Calculated properties

Pca2_1 HfO2 (101) slab in vacuum (8 cation layers), polar axis c, with 1 × (NH2⁻ added on the positive face and H⁺ added on the negative face) per 36 Å² cell; r²SCAN on r²SCAN+rVV10 geometries (remark: not checked against measurements); surface energy (mean of both faces, relative to the crystal and free NH3 at 0 K): 1.5 J/m2; energy relative to the bulk monoclinic (P21/c) phase and free NH3 at 0 K: 485.2 meV per cation; energy of the crystal that it was cut from relative to the bulk monoclinic (P21/c) phase: 61.7 meV per cation; energy change from the bare film (per pair of charges put on the faces, taking up NH3, negative if favorable): -2.756 eV
Pca2_1 ZrO2 (010) slab in vacuum (6 cation layers), polar axis c, with 4 H2O taken up on each face per 27 Å² cell; HSE06 on r²SCAN+rVV10 geometries (remark: the same calculation in r2SCAN+rVV10 missed its lab check); surface energy (mean of both faces, relative to the crystal and free H2O at 0 K): -0.6 J/m2; energy change from the bare film (per H2O taken up, negative if favorable): -0.987 eV
slab model of the tetragonal Hf0.5Zr0.5O2 (001) surface (P42/nmc, free-standing, 6 cation layers), indexed on a 3.6 × 3.6 × 5.2 Å cell, Hf and Zr in alternate planes, with 1 × (O replaced by NH) on each face per 26 Å² cell; one-shot HSE06 on r²SCAN+rVV10 orbitals and geometries (remark: not checked against measurements); surface energy (mean of both faces, relative to the crystal and free NH3 and H2O at 0 K): 1.9 J/m2; energy relative to the bulk monoclinic (P21/c) phase and free NH3 and H2O at 0 K: 638.1 meV per cation; energy of the crystal that it was cut from relative to the bulk monoclinic (P21/c) phase: 125.5 meV per cation; energy change from the bare film (per O replaced by NH, taking up NH3 and giving off H2O, negative if favorable): 0.999 eV